First-principles data

ZnKP in P6_3/mmc, #194; derived from r²SCAN and from AFQMC on cohesion (with the RPA's size correction); cohesive energy by AFQMC per volume: 0.1016 eV/Å³
Rh3Zr2Hf in P-3m1, #164; r²SCAN; bulk modulus: 177 GPa